Computed values

| formula | case | theory | nearest surface Ru distance from adsorbate O [Å] |
|---|---|---|---|
| O(ads) on Ru(0001) predosed with Cl to 5.9 atoms per nm² | lateral cell area: 1.02 nm² | rev-vdW-DF2 | 1.95 |